Simulation summary

orthorhombic LaY3Hf2Ta2N10(113) surface [Amm2, orthorhombic] by r2SCAN meta-GGA -> specific surface energy 1.4 J/m2
rhombohedral TlBa2TaO6(02-21) surface [R-3, rhombohedral] by r2SCAN meta-GGA -> specific surface energy 1.1 J/m2
triclinic Ca2As2O7(110) surface [P-1, triclinic] by r2SCAN meta-GGA -> specific surface energy 0.6 J/m2
tetragonal Ta2Co2GeSi(101) surface [P-4m2, tetragonal], spin-restricted by r2SCAN meta-GGA (remark: may be polar) -> specific surface energy 2.6 J/m2
hexagonal BaAg35(10-10) surface [P-6m2, hexagonal] by r2SCAN meta-GGA -> specific surface energy 0.7 J/m2
BiIn2O3F3 [Pnma], (201) surface by r2SCAN+rVV10 -> specific surface energy 0.9 J/m2
Ni2AlSi [P21], (001) surface, no spin by r2SCAN meta-GGA -> specific surface energy 1.7 J/m2
tetragonal Sc2VO4(PO4) [I-4m2, tetragonal], (100) face by r2SCAN meta-GGA -> specific surface energy 0.7 J/m2
monoclinic Ca4SnSe4S(001) surface [C2/m, monoclinic] by r2SCAN meta-GGA -> specific surface energy 0.4 J/m2
YSb3S4Br4 [Pm], (201) surface by r2SCAN meta-GGA -> specific surface energy 0.1 J/m2
orthorhombic Ga3AlSbAs3(122) surface [Pmm2, orthorhombic] by r2SCAN meta-GGA -> specific surface energy 0.7 J/m2
Al3W4N8 [P63/mmc], (10-11) surface by r2SCAN meta-GGA -> specific surface energy 2.1 J/m2